First-principles data

SevenNet-l3i5 (machine-learned potential) run on Y2V2AlSb [Amm2] (remark: not the ground state) finished: E_f = -0.29 eV atom⁻¹
DFT-r2SCAN run on ZrSnS2Se2, 2D sheet finished: E_f = -1.01 eV atom⁻¹
rev-vdW-DF2 run on GeZnO2 [P3m1] (remark: doubtful: it includes the strain energy of another functional's geometry) finished: E_f = -1.20 eV atom⁻¹
DFT-PBE run on Mn2Pd [P-3m1] (remark: doubtful) finished: E_f = 0.17 eV atom⁻¹
PET-OMAD-S (machine-learned potential) run on CsBi2 [Fd-3m] finished: E_f = -0.35 eV atom⁻¹
DFT (LDA) run on HfSi2GeO8 [Cm] (remark: doubtful: it includes the strain energy of another functional's geometry) finished: E_f = -2.81 eV atom⁻¹
MACE-MPA-0 (machine-learned potential) run on In2Ga2NSb3 [R3m] finished: E_f = 0.05 eV atom⁻¹
DFT-PBEsol run on AlCd2InO5 [P63/mmc] finished: E_f = -1.50 eV atom⁻¹
DFT-PBEsol run on lithium niobate [C2/c] finished: E_f = -2.61 eV atom⁻¹ [measured: LiNbO3 (hexagonal, R3c): formation enthalpy = -1365.2 kJ/mol (298 K)]
DFT-PBE run on La2ZrCo10Ni6 [R3m] finished: E_f = -0.12 eV atom⁻¹
DFT-r2SCAN run on VNbO2Se2 [Cmmm] (remark: doubtful: it includes the strain energy of another functional's geometry) finished: E_f = -1.66 eV atom⁻¹
SevenNet-l3i5 (machine-learned potential) run on SrZrNi4Si4 [P4mm] finished: E_f = -0.67 eV atom⁻¹